Calculated properties

InAlP2 (P-4m2) with a substitutional Si concentration of 3.4×10²⁰/cm³ (3.12% of Al lattice sites), long-range-ordered alloy, regularly spaced neutral dopants, constrained to the pristine r2SCAN cell, no SO coupling
functional: LAK on r²SCAN geometries
remark: the same calculation in HSE06 missed its lab check
optical effective mass of the undoped host in the rigid-band approximation at the same electron concentration: 0.452 m_e
unscreened Drude plasma frequency of the pure host with equivalent rigid-band electron doping: 1.02 eV

heavily doped GaP (F-43m) with 3.12% substitution of Ga by Sn ([Sn] = 7.7×10²⁰ cm⁻³), without spin-orbit coupling, periodic arrangement of neutral dopant atoms, undoped bulk r2SCAN cell dimensions
functional: LAK on r²SCAN geometries
remark: the same calculation in HSE06 missed its lab check; the sampled k-points may miss some valleys
m*e,opt of the undoped host at matched carrier density with jellium compensation: 0.443 m_e
unscreened plasma energy ħω_p of the undoped host at the same electron density in jellium: 1.55 eV

heavily doped AlAs (F-43m) with 3.12% substitution of As by Se ([Se] = 6.8×10²⁰ cm⁻³), without spin-orbit coupling, periodic arrangement of neutral dopant atoms, undoped bulk r2SCAN cell dimensions
functional: r2SCAN meta-GGA
remark: the same calculation in HSE06 missed its lab check
optical effective mass of the undoped host in the rigid-band approximation at the same electron concentration: 0.409 m_e
unscreened Drude plasma frequency of the pure host with equivalent rigid-band electron doping: 1.52 eV